When OsRh15Ge8 in Pm is calculated with DFT (LDA), the density is 11.94 g/cm³, the energy above competing phases is 46 meV/atom and the states at Fermi level is 0.73 per eV per atom.
When MoCdSrBaO₆ in R3̄, No. 148 is calculated with r²SCAN+rVV10, the formation energy is -2.58 eV/atom.
Measurements on InLa3N (Pm-3m) find a density of 6.821 g/cm³ (cubic, calculated from X-ray lattice parameter). When inverse perovskite InLa₃N is calculated with DFT-PBEsol, the density is 6.98 g/cm³, the energy above competing phases is -61 meV/atom and the states at Fermi level is 0.51 per eV per atom.
We ran DFT-r2SCAN on V3WC4 in Pm-3m and found that its formation energy is -0.36 eV/atom.
When Al₆Au₃CuPd₆Ni₂ in Cm, No. 8 is calculated with DFT-r2SCAN, the calculated band gap is 0.00 eV.
We ran DFT-r2SCAN on neutral V_Cu in HfCu₂Ba₂Te₅ in C2/m, No. 12 and found that its change of the net moment by a vacancy is 0.00 μB.
We ran DFT-r2SCAN on ZnTa₄ in P2₁/m, No. 11 and found that its bulk modulus is 179 GPa.
We ran r²SCAN+rVV10 on Sn₃Zn₈PbO₁₆ in P2, No. 3 and found that its formation energy is -1.68 eV/atom.